Computed values

Compound; Symmetry; Method; D(E) averaged from about 0.4 eV below to about 0.4 eV above E_F [states/eV per atom]; Degree of spin polarisation around E_F [%]; Largest on-site spin moment [μ_B]
Fe4NiPt2; I4mm, no. 107; r2SCAN-L; 0.875; -21.39; 2.842